Simulation summary

* Cd2Hg2ZnS5 in I-4m2, (100) surface, 6.1 Å film: HSE06 hybrid DFT surface energy 0.36 J/m²
* MgSc₂O in R3m, no. 160: MACE-MPA-0 (machine-learned potential) lowest optical phonon at the zone centre (negative if imaginary) 86.33 cm⁻¹
* Sc₂Pt₁₀SiGe in I4/mmm, no. 139: PET-OMat-S (machine-learned potential) transverse speed of sound in a polycrystal 2.212 km/s, elastic Debye temperature 291.4 K
* Cd3Zn2Se2Te3 in Imm2: MS-B86bl calculated band gap 0.80 eV
* 2H-WS₂, two-dimensional structure, 3 layers: rev-vdW-DF2 mean electron mass 0.58 electron masses
* Mg2Pd4AuBi in R-3m: DFT (PBEsol) density of states within about 0.4 eV of the Fermi level 0.403 states/eV per atom
* Hf₂ZrTiS₈ in P1, no. 1: r²SCAN+D3(BJ) lattice constant a 3.593 Å, lattice constant b 6.222 Å, lattice constant c 12.18 Å
* Nb3Ru5B2 in P4/mbm, neutral B vacancy, 40-atom cell, from the pure elements: r²SCAN+rVV10 defect formation energy 1.92 eV
* Au₂AgZn₄ (101̄1) surface in R3̄m, no. 166, 7.4 Å film: DFT (PBEsol) density of states within about 0.2 eV of the Fermi level 0.327 states/eV per atom
* Ag₂CdSiS₄ (100) surface in I4̄2m, no. 121, 5.5 Å film: HSE12 electron affinity 3.03 eV
* Ti3SiO8 in Pm, neutral Si interstitial, 24-atom cell: DD-r²SCANH calculated gap between filled and empty levels 2.368 eV
* Ti₂InN in P6₃/mmc, no. 194, Zr at the Ti position (Zr_Ti), 1 in 16: r²SCAN+SOC (remark: doubtful: it includes the strain energy of another functional's geometry) substitution energy 0.26 eV